Simulation summary

| compound | case | method | remark | result |
|---|---|---|---|---|
| α-cristobalite SiO2(101) surface with a single-silanol density of 4.9 nm⁻² | reaction O-SiMe2(NMe2)* + H2 → O-SiHMe2* + HNMe2 (co-reactant's ligand exchange; following O-H* + SiMe2(NMe2)2 → O-SiMe2(NMe2)* + HNMe2; the grafted Si is bonded to one O of the surface), slab model with a 1.63 nm² lateral cell | ωB97M-V//r²SCAN+rVV10 | r2SCAN+rVV10 missed its lab check on barriers | activation barrier (from the adsorbed state) 2.15 eV; transition-state energy (relative to the separated reactants) 2.07 eV; reverse barrier (from the adsorbed products) 1.42 eV |
| H:Si0.5Ge0.5(100)-2×1 (two H per dimer, one on each atom) | reaction Si-H* + SiH2Cl2 → Si-SiH2Cl* + HCl (ligand exchange on a hydrogen-ended surface), slab model with a 1.22 nm² lateral cell | rev-vdW-DF2//r²SCAN+rVV10 | not checked against measurements; one random arrangement of the alloy | activation barrier (from the adsorbed state) 1.72 eV; transition-state energy (relative to the separated reactants) 1.45 eV; reverse barrier (from the adsorbed products) 1.04 eV; overall barrier (largest rise from any state to a later one, desorption included) 1.72 eV |
| clean Si(001)-2×1, calculated in a cell of four dimers | reaction SiHCl3(g) → SiHCl2* + Cl* (dissociative adsorption; the two halves go to the two atoms of one dimer) at whichever two nearby dimer atoms give the lowest path (bare Si and bare Si), 1.18 nm² cell | HSE06-D3(BJ)//r²SCAN+rVV10 | r2SCAN+rVV10 missed its lab check on barriers | activation barrier (from the adsorbed state) 0.10 eV; transition-state energy (relative to the separated reactants) -0.44 eV; reverse barrier 2.22 eV; overall barrier (largest rise from any state to a later one) 0.10 eV |
| pristine TiN(100) | reaction C2H3O2* → C2H3O* + O* at a full inhibitor layer of acetic acid (bound by AcOH → C2H3O2* + ½ H2; 5.6 per nm²), 1.78 nm² of surface per supercell | r²SCAN+rVV10 | this method missed its lab check on layers' densities and losses | activation barrier 2.25 eV |
| β-Si3N4(0001) surface with 6.0 NH2/nm² and 6.0 NH/nm² | reaction N-H* + SiMe3(NHSiMe3) → N-SiMe3* + SiMe3(NH2) (first ligand exchange), slab model with a 1.50 nm² lateral cell | HSE06-D3(BJ)//r²SCAN+rVV10 | r2SCAN+rVV10 missed its lab check on barriers | activation barrier (from the adsorbed state) 2.15 eV; transition-state energy (relative to the separated reactants) 1.40 eV; reverse barrier (from the adsorbed products) 2.28 eV; overall barrier (largest rise from any state to a later one, desorption included) 2.15 eV |
| a-Al2O3 with a surface OH coverage of 7.2 per nm² | reaction OctPO3H2 → C8H18O3P* + H* (by O-H scission; OctPO3H2 = octylphosphonic acid), 2.22 nm² of surface per supercell | ωB97M-V//r²SCAN+rVV10 | r2SCAN+rVV10 missed its lab check on barriers; includes a surface proton's move; one patch of a glass that a learned potential made; other bonds change too; the slab has a lower form | activation barrier (from the adsorbed state) 0.66 eV |
| m-HfO2(-111) surface with mixed hydroxylation, 2.3 bridging and 2.3 terminal OH per nm² | reaction O-H* + O-Hf(OMe)3* → (O)2Hf(OMe)2* + MeOH (later ligand exchange; following O-H* + Hf(OMe)4 → O-Hf(OMe)3* + MeOH; the grafted Hf is bonded to two O of the surface), slab model with a 1.31 nm² lateral cell | rev-vdW-DF2//r²SCAN+rVV10 | r2SCAN+rVV10 missed its lab check on barriers | activation barrier 1.76 eV; reverse barrier (from the adsorbed products) 0.00 eV; overall barrier (largest rise from any state to a later one, desorption included) 3.27 eV |